| Compound | System | Functional | Remark | Intrinsic-atomic-orbital (IAO) charge of Zn (ground state) [e] |
|---|---|---|---|---|
| amorphous Al2O3 on amorphous InGaZn4O7 | Zn atom (bonded to 3 O at 1.93 to 2.10 Å and 1 N at 2.04 Å; bonded to the added N; 5.4 Å into the amorphous InGaZn4O7 from the interface) at N on O's site with added H (charge 0; 6.8 Å into the amorphous InGaZn4O7 from the interface) in a stack | HSE06 hybrid DFT | one small model of the interface; includes a wider rearrangement of the stack | 1.45 |
| amorphous SiO2 on amorphous InGaZnO4 (model 2) | Zn atom (bonded to 3 O at 1.94 to 2.01 Å and 1 N at 2.01 Å; bonded to the added N; 2.3 Å into the amorphous InGaZnO4 from the interface) at N on O's site with added H (charge +6; 0.2 Å into the amorphous InGaZnO4 from the interface) in a stack | HSE06 hybrid DFT | one small model of the interface; includes a wider rearrangement of the stack; an unsure alignment | 1.52 |